Simulation summary

crystal; space group; functional; volume [Å³ per atom]
MoWSi4; Cmmm; r2SCAN; 13.4